DFT results

* ordered AuI0.75Cl0.25 in Cmm2: HSE06 calculated least direct gap 2.36 eV